HfAgCu₄ [F4̄3m]
functional: r²SCAN
lowest optical phonon at the zone centre (negative if imaginary): 117.5 cm⁻¹